Computed values

When ZrPo [P63/mmc] is calculated with r²SCAN+rVV10 (remark: doubtful: it includes the strain energy of another functional's geometry), the formation energy is -0.4 eV/atom. When Y6OsO12 [R-3] is calculated with LAK (remark: doubtful: it includes the strain energy of another functional's geometry), the formation energy is -3.4 eV/atom. We ran MACE-MPA-0 (machine-learned potential) on WCo₅ [P6̄2m] and found that its formation energy is 0.0 eV/atom. We ran PBEsol on CuInSeS [P1] (ordered, space group P1, 58% unlike pairs) and found that its formation energy is -0.4 eV/atom. We ran RPA@r²SCAN on TiNbPtSi₃ [Amm2] (remark: doubtful: it includes the strain energy of another functional's geometry) and found that its formation energy is -0.4 eV/atom. We ran r²SCAN+SOC on CaLaY2Te4 [P2/m] (remark: doubtful: it includes the strain energy of another functional's geometry) and found that its formation energy is -1.7 eV/atom. We ran WC on NbMnGaC [P6̄m2] (remark: doubtful: it includes the strain energy of another functional's geometry) and found that its formation energy is -0.4 eV/atom. When TaSn2SSe5 [P3m1] is calculated with SCAN (remark: doubtful: it includes the strain energy of another functional's geometry), the formation energy is -0.5 eV/atom. When Ga₅Al₂P₃Sb₄ [R3m] is calculated with vdW-DF2, the formation energy is -0.3 eV/atom. We ran MS1 on MgIr₂S₆ [Cmmm] (remark: doubtful: it includes the strain energy of another functional's geometry) and found that its formation energy is -0.2 eV/atom. We ran HSE06 on NaCrHfTe₄ [Cm] (remark: doubtful: it includes the strain energy of another functional's geometry) and found that its formation energy is -0.9 eV/atom. We ran HSE06+D3(BJ) on C5H5ClIP [P21/m] (remark: doubtful: it includes the strain energy of another functional's geometry) and found that its formation energy is 0.0 eV/atom.